Computed values

gaseous Ta(SH)3 (name: tris(sulfanyl)tantalum) was studied in CCSD(T)//ωB97X-D3(BJ) (remark: not checked against measurements; a ground state's spin is unsure; the neutral has a lower form), where its vertical ionisation energy (VIE) equals 7.82 eV, its adiabatic ionisation potential (AIP) equals 7.11 eV, its vertical electron affinity equals 1.08 eV and its EA (adiabatic, to the rearranged anion) equals 3.39 eV. An O atom (bonded to 1 Ga and 2 Zn; to 1 In, 1 Ga and 1 Zn without the defect; 3.59 Å from the defect) at interstitial H (charge -1; as a hydroxyl; nearest metals In at 2.6 Å, Zn at 2.6 Å, In at 2.7 Å, Zn at 2.7 Å and In at 2.8 Å) in amorphous oxide with a metal composition of In:Ga:Zn = 5:1:6 was studied in r2SCAN meta-GGA (remark: not checked against measurements; a learned potential made the glass; the structure isn't a minimum in HSE06; it may ionize in a larger cell; metals trap two of the electrons, and in HSE06 such forms are almost never as stable as charge +1; without the cell's charged background, about 0.2 eV higher per unit of positive charge; with the core hole its sign may differ), where its O 1s binding energy shift in the initial-state approximation, relative to the O mean in the pristine film equals -0.19 eV and its initial-state O 1s core-level shift (CLS) from the same atom's binding energy in the pristine structure equals -0.04 eV. a neutral O atom interacting with a neutral Cl atom in vacuum (lowest state found, E(AB) − E(A) − E(B)) was studied in scalar-relativistic Hartree-Fock (remark: not checked against measurements), where its interaction energy at a separation of 0.1 Å equals 10148.0 eV, its interaction energy at a separation of 0.125 Å equals 7131.7 eV, its interaction energy at a separation of 0.15 Å equals 5275.4 eV, its interaction energy at a separation of 0.2 Å equals 3149.6 eV, its interaction energy at a separation of 0.25 Å equals 1996.2 eV and its interaction energy at a separation of 0.3 Å equals 1321.0 eV. wurtzite Ga0.75Sc0.25N with Lu on 16.7% of the cation sites (stress-free, one quasi-random Ga28Sc12Lu8N48 cell) was studied in r2SCAN+rVV10, where its mean Z*$_⊥$(N), perpendicular to c equals -2.84 e and its mean c-axis Born effective charge of N equals -3.02 e. an O vacancy with added Cl near the interface of orthorhombic Hf0.5Zr0.5O2(100) on amorphous SiO2 (orthorhombic Hf$_{0.5}$Zr$_{0.5}$O$_2$ side, distance to interface 1 = 0.3 Å) was studied in HSE06 hybrid DFT (remark: one site in one model), where its net spin magnetic moment in charge state +1 equals 0.00 μB, its shortest bond length of the Cl atom, to Hf, charge state +1 equals 2.498 Å and its Q(Cl) from IAO analysis, charge state +1 equals -0.26 e. the gas-phase reaction InMe2(OSiMe3) → InMe2 + OSiMe3 was studied in a collision-limit estimate on PBE0-D3(BJ) (remark: not checked against measurements), where its log₁₀ of the upper-bound high-pressure-limit rate coefficient in s⁻¹ at 200 °C equals -24.1, its log₁₀ of the upper-bound high-pressure-limit rate coefficient in s⁻¹ at 300 °C equals -16.4 and its log₁₀ of the upper-bound high-pressure-limit rate coefficient in s⁻¹ at 400 °C equals -11.1. WZ Al$_{0.67}$Sc$_{0.33}$N(0001) between (0001)-oriented hafnium plates with no voltage across them (thickness: 8 cation planes, alloy ordering: zigzag chains of the minority cation, electrodes: hcp Hf strained to the film, domain state: single) was studied in r2SCAN+rVV10 (remark: not checked against measurements; an interface reacted; a band edge is near the Fermi level in r2SCAN+rVV10, so carriers may spill into the film), where its normal component of the electric field within the film (negative if directed against the polarisation) equals 4.2 MV/cm. A C atom (in C6H16NSi; bonded to H, N and 2 C; one of 2 alike) of reacted SiH3(NiPr2) (split into C6H16NSi (on O) and H (on Mo)) on Mo(110) with one threefold-site O atom per two top-layer Mo atoms (2×1 periodicity) (adsorbed at an areal density of 0.89/nm²) was studied in RPBE ΔSCF on r2SCAN+rVV10 geometries (remark: its lab check passed, but had no case like this; other products may be lower; the hole is probably overscreened in this small cell), where its E$_B$(C 1s) (E$_F$ = 0, calibrated to one experimental line) equals 285.92 eV. Within r2SCAN meta-GGA, a Zn atom (bonded to 4 O; 2.70 Å from the defect) (the higher in coupling of 2 such) at interstitial H (charge +1; as a hydroxyl; nearest metals Zn at 2.7 Å, Zn at 2.7 Å, Zn at 2.7 Å, Zn at 3.5 Å and In at 3.8 Å) in low-density a-InGaZnO$_4$ (ρ = 5.24 g/cm³) (remark: such values missed their lab check; a learned potential made the glass) is found to have a ⁶⁷Zn quadrupole coupling constant (C_Q) of 38.3 MHz and a quadrupolar asymmetry of 0.43. Within DD-RSH-CAM, the Sn$_{\mathrm{C}}$ defect in diamond (C) (remark: not converged with the cell's size) is found to have a FWHM at 300 K of the luminescence from electron capture by a centre of charge +1 of 0.38 eV. Within ωB97M-V//ωB97X-D3(BJ), the gas-phase dissociative electron attachment e⁻ + GaF3(NHMe2) → GaF2(NHMe2) + F⁻ (remark: not checked against measurements) is found to have a 0 K thermochemical threshold energy of 2.32 eV. Within r2SCAN meta-GGA, substitutional N on the O site near the amorphous Al$_2$O$_3$/bixbyite In$_2$O$_3$(001) interface (site in bixbyite In$_2$O$_3$, depth 0.1 Å, origin at interface 1) (remark: one site in one model; includes a wider rearrangement of the stack; the same calculation in HSE06 missed its lab check) is found to have a +3/+2 ionization level above the VBM of bixbyite In$_2$O$_3$ of 0.76 eV, a +3/0 ionization level above the VBM of bixbyite In$_2$O$_3$ of 0.71 eV and a +2/0 ionization level above the VBM of bixbyite In$_2$O$_3$ of 0.68 eV. Within HSE06 on r2SCAN geometries, an O atom (bonded to 2 In, 1 Ga and 1 Zn; 3.38 Å from the defect) at interstitial H (charge -1; as a hydroxyl; nearest metals Zn at 2.5 Å, Ga at 2.5 Å, Ga at 2.6 Å, Ga at 2.8 Å and Ga at 3.2 Å) in amorphous oxide with a metal composition of In:Ga:Zn = 2:3:1 (remark: such values missed their lab check; a learned potential made the glass; metals trap two of the electrons, and in HSE06 such forms are almost never as stable as charge +1) is found to have a nuclear quadrupole coupling constant C_Q of ¹⁷O of -2.44 MHz. Within LAK on r2SCAN geometries, an O vacancy (charge +1; the missing O was bonded to 2 In and 2 Zn; nearest metals Zn at 1.9 Å, Zn at 2.0 Å, In at 2.4 Å, In at 2.5 Å and Ga at 3.3 Å) in amorphous oxide with a metal composition of In:Ga:Zn = 2:1:1 (remark: not checked against measurements; a learned potential made the glass; it may ionize in a larger cell; this form is never the stable one in HSE06) is found to have a standard deviation of the full EPR spectrum due to In, Ga and H hyperfine splittings of 49.4 mT, a root-mean-square width of the entire electron spin resonance spectrum arising from indium, gallium and hydrogen hyperfine interactions (neglecting the nucleus that broadens it most) of 29.5 mT and an unpaired-spin participation ratio relative to the cell size (about 170 atoms) of 0.086. hydrolytic Si–Si cleavage by solvent water at a Si(OH)F-Si edge position of the H-passivated Si10 cage mimicking Si(100) (in pure water, 3 extra waters treated explicitly, associative pathway other than the most favorable one found) was studied in ωB97M-V/C-PCM//B3LYP-D4 (remark: this method missed its lab check), where its overall free-energy barrier ΔG‡ (25 °C, largest climb from the reactants or any earlier minimum) equals 84.9 kJ mol⁻¹. CsCl-type IrAl(110) with a flat, clean surface (primitive surface cell) was studied in PBEsol with spin–orbit coupling + Boltzmann transport (remark: the same calculation in r2SCAN missed its lab check on pure metals), where its 1 - p (0 for a specular surface) equals 0.193, its surface-scattering contribution to the resistivity–thickness product per surface, thick-film limit, averaged over current directions equals 8.38 μΩ cm nm, its one surface's contribution to (ρ − ρ$_0$)d in a thick film with current along [001] equals 1.27 μΩ cm nm, its one surface's contribution to (ρ − ρ$_0$)d in a thick film with current along [1-10] equals 15.77 μΩ cm nm, its fraction of drift momentum lost in electron scattering, 1 - p, before relaxation (0 if specular) equals 0.207 and its thickness-normalized surface resistivity contribution, Δρ·t per surface, thick film, hypothetical perfectly diffuse surface equals 43.39 μΩ cm nm. An O atom (bonded to 1 In and 3 Ga; to 3 Ga without the defect; 4.00 Å from the defect) at interstitial H (charge -1; as H on metal; nearest metals In at 1.7 Å, Ga at 2.3 Å, In at 3.0 Å, Ga at 3.2 Å and Ga at 3.2 Å) in amorphous In-Ga oxide (In:Ga = 3:1) was studied in r2SCAN meta-GGA (remark: not checked against measurements; a learned potential made the glass; the structure isn't a minimum in HSE06; usually not the lowest form at this charge; includes a lasting rearrangement of the glass; without the cell's charged background, about 0.2 eV higher per unit of positive charge; with the core hole its sign may differ), where its O 1s binding energy shift in the initial-state approximation, relative to the O mean in the pristine film equals 0.34 eV and its initial-state O 1s core-level shift (CLS) from the same atom's binding energy in the pristine structure equals 0.30 eV. Ti(CH$_2$)Cl$_3$ adsorbed on C49 TiSi$_2$(021) with Si termination (a < c < b setting) was studied in rev-vdW-DF2, where its q$_{Bader}$(ads) equals -1.07 e, its ΔΦ upon adsorption (1 adsorbate per 1.36 nm²) equals 0.42 eV and its ω$_{max}$ of the adsorbate (harmonic) equals 2975 cm-1. Within PBEsol + Boltzmann transport with electron-phonon scattering, L12 YPd3 (Pm-3m) (remark: the same calculation in r2SCAN missed its lab check on Hall coefficients for a constant mean free path) is found to have an ordinary R$_H$ at 295 K (low-field limit, negative if electron-like) of 0.769 ×10⁻¹⁰ m³/C and a lattice-scattering-limited Hall mobility at 295 K of 7.4 cm²/Vs. the gas-phase dissociative ionization e⁻ + Ti(NEt2) → Ti + NEt2⁺ (rearranged) + 2 e⁻ was studied in B2GP-PLYP-D3(BJ)//ωB97X-D3(BJ) (remark: not checked against measurements; a ground state's spin is unsure; an electronic state is unsure), where its 0 K thermochemical threshold energy equals 7.79 eV. Within r2SCAN+rVV10, rutile TiO$_2$ with 2 Lu_Ti and 1 V_O per 16-f.u. cell (lowest-energy config. found, stress σ = 0, s.g. P1) (remark: not checked against measurements; the rutile cell can't hold a distortion that may lower it) is found to have an average Ti–ligand bond length of 1.933 Å, a minimum Ti bond distance d$_{min}$ of 1.762 Å, an effective coordination number of Ti of 5.4, a largest deviation of Ti from its ideal lattice site of 0.44 Å, an average Lu–ligand bond length of 2.165 Å and a minimum Lu bond distance d$_{min}$ of 2.126 Å. an O vacancy with 2 Al in place of 2 Hf beside it near the interface of monoclinic HfO2(001) on amorphous SiO2 (within monoclinic HfO$_2$, 0.7 Å away from interface no. 1) was studied in HISS (remark: one site in one model; a metastable level in HSE06; the same calculation in HSE06 missed its lab check), where its height of the +2/+1 charge-state transition level above the valence band maximum of monoclinic HfO$_2$ equals 1.93 eV, its height of the +1/0 charge-state transition level above the valence band maximum of monoclinic HfO$_2$ equals 1.71 eV and its height of the -1/-2 charge-state transition level above the valence band maximum of monoclinic HfO$_2$ equals 5.57 eV. the polar dissociation of an isolated GeBrI molecule to GeBr⁺ and I⁻ by electron impact was studied in PBE0-D3(BJ)//ωB97X-D3(BJ) (remark: not checked against measurements), where its 0 K thermochemical threshold energy equals 7.17 eV. Within optB88-vdW//r2SCAN+rVV10, tris(acetylacetonato)ruthenium adsorbed on a full inhibitor layer of acetic acid (bound by AcOH + NH2* → C2H3O2* + NH3; 4.3 per nm²) on amorphous Si$_3$N$_4$ surface with 4.3 NH$_2$ nm⁻² and 4.3 NH nm⁻² (1.16 nm² supercell) (remark: not checked against measurements; crowded by its periodic images; one patch of a glass that a learned potential made; the slab has a lower form) is found to have an energy of molecular adsorption, with negative values meaning bound of -1.30 eV. The etch step (*O)3Si(OH) + HCl(g) → (*O)3SiCl + H2O(g) (HCl replacing OH) on α-quartz SiO2(10-10) with 7.6 vicinal silanols per nm² (1.31 nm² surface cell) was studied in transition-state theory on RPBE//r2SCAN+rVV10 (remark: r2SCAN+rVV10 missed its lab check on barriers), where its log₁₀[r(1 Torr, 25 °C)/s⁻¹] for reaction from the gas phase (r per free site) equals -29.8, its log₁₀[r(1 Torr, 250 °C)/s⁻¹] for reaction from the gas phase (r per free site) equals -16.2 and its log₁₀[r(1 Torr, 600 °C)/s⁻¹] for reaction from the gas phase (r per free site) equals -8.9. The Fe$_{\mathrm{i}}$ defect in rhombohedral MoS$_2$ was studied in DD-RSH-CAM, where its shortest Fe–S separation, defect charge +2 equals 2.40 Å and its shortest Fe–S separation, defect charge +1 equals 2.39 Å. Within HSE06 hybrid DFT, free-standing monolayer phosphorene with an Ni adatom (remark: such sites, shapes and spins missed their lab check) is found to have a total spin moment, charge state +1 of 1 μB, a distance from Ni to the nearest P atom, charge state q = +1 of 2.24 Å, a height of nickel above the surface atomic plane of the 2D layer (charge state +1) of 1.09 Å, a Bader (QTAIM) charge of the Ni atom, q = +1 of 0.44 e, a total spin moment, charge state 0 of 0.0 μB and a distance from Ni to the nearest P atom, charge state q = 0 of 2.10 Å. Within HSE06 ΔSCF on r2SCAN geometries, a N$_{\mathrm{i}}$-Si$_{\mathrm{Hf}}$ pair in m-HfO$_2$ (charge -1, on the O site with 4 Hf at 2.14 to 2.25 Å, atom: Si with 3 O at 1.65 to 1.70 Å and 1 N at 1.76 Å, part of the defect) (remark: such values missed their lab check; the frozen core may make Si's shifts 10 to 20% too large) is found to have a Si 2p XPS chemical shift vs. Si on the Hf site (q = 0) of -0.84 eV. a vacuum-separated ZrO$_2$ (100) slab containing 6 cation planes and constructed from the antipolar orthorhombic structure (space group Pbca) (top and bottom surfaces each with 1 HF added per 27 Å², Miller indices of the 10.1 × 5.3 × 5.1 Å cell) was studied in LDA on r2SCAN+rVV10 geometries (remark: not checked against measurements), where its surface formation energy (mean of both faces, relative to the crystal and free HF at 0 K) equals 0.46 J m⁻², its E$_{form}$ from bulk monoclinic P21/c and free molecular HF at 0 K equals 154.7 meV per cation, its E(parent bulk) − E(monoclinic P21/c bulk) equals 26.4 meV per cation and its ΔE per adsorbed HF with respect to the clean film (negative when adsorption is favored) equals -2.486 eV. gaseous Si(vinyl)Cl3 (name: trichloro(vinyl)silane) was studied in binary-encounter-Bethe (BEB) theory on Hartree-Fock orbitals with an ωB97M-V threshold (remark: not checked against measurements), where its total electron-impact ionization cross section at 100 eV equals 15.3 Å², its total electron-impact ionization cross section at 200 eV equals 11.9 Å², its total electron-impact ionization cross section at 500 eV equals 6.87 Å² and its total electron-impact ionization cross section at 1000 eV equals 4.13 Å². The reaction Si-C + HF → Si-F + H-C of one molecule with one Si-C bond in H-free amorphous silicon oxycarbide with 9 at.% C (Si$_{42}$C$_{10}$O$_{64}$ model) (scission of one typical 1.89 Å bond, first shell of attacked Si: 2 O + 2 C, of departing C: 4 Si, Si–C–Si angles involving this bond 82°, 112° and 120°) was studied in rev-vdW-DF2 on r2SCAN+rVV10 geometries (remark: barely checked against measurements; the glass is a bond-switching model; probably about 0.2 eV too low, to judge by coupled cluster on molecules), where its reaction barrier measured from the free molecule and the empty glass equals 1.99 eV and its E$_{act}$ with respect to the molecule's most favorable state next to the bond equals 2.27 eV. Within B3LYP-D4/C-PCM, the fifth transition state in the aqueous cleavage of the Si-N bond of Si(NH2)2F-NHSiH3 (a cluster model of silicon nitride) by H2O2 (keeping its O-O bond) (3 further explicit waters, etchant at 1 mol/L, associative path; at this point: Si-O forms) is found to have a Si-N bond distance (bond to the leaving group) of 1.721 Å, a magnitude of the imaginary wavenumber of 81 cm-1, a forming Si–O bond distance of 3.065 Å and an angle between the incoming and leaving groups at the reaction center of 178 deg.